DFT results

Q: What does PBE give for tetragonal Cu4TiZrHf2Si8 (I4mm, #107)?
A: The mixing energy relative to HfZrCu2Si4 and HfTiCu2Si4 in the P4mm structure is 9.073 meV atom⁻¹.